First-principles data

* GeV2Se5 (P-1): r2SCAN+rVV10 formation energy -0.71 eV per atom
* Mn3P (I4/mmm): r2SCAN formation energy -0.25 eV per atom
* Mo2O5 (C2/c): PBE0 formation energy -1.88 eV per atom
* Fe5N (P2/m): r2SCAN formation energy -0.06 eV per atom
* Bi2MoO5 (P-1): r2SCAN+rVV10 formation energy -1.60 eV per atom
* ScRhCu2 (P21/m): r2SCAN formation energy -0.48 eV per atom
* In2W3N6 (P63/mcm), spin-restricted: r2SCAN formation energy -0.34 eV per atom
* FeO (I4/mmm): r2SCAN+U formation energy -1.42 eV per atom; vs lab value: FeO (Fm-3m): formation enthalpy = -272 kJ/mol
* Ta3BN (Cmcm): r2SCAN formation energy -0.93 eV per atom
* LiO3 (Imm2): r2SCAN formation energy -0.66 eV per atom
* Zn2S3 (P21): r2SCAN+rVV10 formation energy -0.74 eV per atom
* PbZr3O2 (P63/mmc): r2SCAN+rVV10 formation energy -1.78 eV per atom